GeTe3 (P4/mmm) by r²SCAN -> lowest optical-branch frequency at the BZ center (negative for an imaginary mode) -109.2 1/cm
Pt3Rh (Pm-3m), under 4 GPa by WC -> density of states N(E) averaged over approximately EF ± 0.2 eV 1.798 states/eV per atom, avg. Fermi velocity vF 3.191 10⁵ m/s
NaLiH4O2BrI (Pm), under 2 GPa by r²SCAN -> distance from lithium to the furthest atom in its first coordination sphere 1.978 angstrom, dilatation ΔV/V -8.222 %
ordered RbZnAs0.5Sb0.5 (P-6m2) by r²SCAN -> mean atomic volume 31.1 Å^3/atom
ordered Sn0.2Si0.4Ge0.4 (Cm) by r²SCAN -> density ρ 4.472 g/cc, mean nearest-neighbour (NN) spacing 2.438 angstrom, a-axis lattice constant 13.49 angstrom, lattice constant b 4.060 angstrom, unit-cell parameter c 9.955 angstrom, conventional-cell β 119.3 °
ScRhIr2 (P4/mmm) by PBEsol -> calculated E_gap 0.00 eV
K3AlGa2O6 (C2/m) by PBEsol -> E_f -1.99 eV atom⁻¹
Ba3Hf2PbO9 (P-3m1) by LDA -> mean atomic volume 14.4 Å^3/atom